crystal, symmetry, theory, absorption of a small sphere in water (400 to 700 nm) [μm²/μm³], absorption of a small sphere in water (700 to 1350 nm) [μm²/μm³]
VWCoIr, Pmmm, r2SCAN, 8.5, 3.4
PtLi₂H₂, "Immm, #71", r2SCAN, 51, 1.9
AuPd₂AgO₄, "P2/m, #10", r2SCAN, 16, 3.6
ZrRhGe, P-62m, r2SCAN, 11, 4.3
AuTi, "P4/mmm, #123", r2SCAN, 20, 7.0
Y5MgRh6, Immm, r2SCAN, 24, 5.9
AgPt₂Mg₆, "P3̄m1, #164", r2SCAN, 22, 4.0
Zn₂Ag₉Sr, "I4₁/amd, #141", r2SCAN, 26, 1.4
Ca8Pt2Sb, C2/m, r2SCAN, 31, 7.4
CuLa₄N, "Pmmn, #59", r2SCAN, 28, 7.3
Sc₃P₂, "Pnma, #62", r2SCAN, 13, 9.7
Ca2Au3Ga6, P-62m, r2SCAN, 16, 3.8